First-principles data

Within r²SCAN, MgZn₅Se₆ in Pmm2, No. 25 is found to have a formation enthalpy of -0.94 eV atom⁻¹.
MgLaZn₂In in I4̄m2, No. 119 was studied in DFT-LDA, where its formation enthalpy equals -0.39 eV atom⁻¹.